{"formula": "O5SnW", "sg": "Amm2, No. 38", "xc": "DFT (PBE)", "density [g cm⁻³]": 6.304, "⟨dNN⟩ [Å]": 1.910, "cell parameter a [Å]": 3.832, "lattice parameter b [Å]": 3.813, "unit cell dimension c [Å]": 13.80, "average distance from the Sn site to its 5 nearest neighbors [Å]": 2.045}
{"formula": "CrMn2Se3", "sg": "C2/m, No. 12", "xc": "MACE-MPA-0 (machine-learned potential)", "ΔHf [eV per atom]": -0.37}